First-principles data

compound, system, method, remark, "Gibbs energy of the seventh intermediate relative to the separated reactants (adduct, 25 °C) [kJ/mol]", "Gibbs energy of the eighth transition state relative to the separated reactants (Sn-O forms, Si-Sn breaks and O-O breaks, 25 °C) [kJ/mol]", Gibbs energy of the product complex relative to the separated reactants (25 °C) [kJ/mol]
the aqueous oxidation of the Si-Sn bond of SiF3-SnH3 (a cluster model of SiGeSn) by HO2⁻, "3 further explicit waters, etchant at 1 mol/L, multistep oxidation", PBE0-D3(BJ)/SMD//B3LYP-D4, this method missed its lab check, -53.7, -29.8, -499.9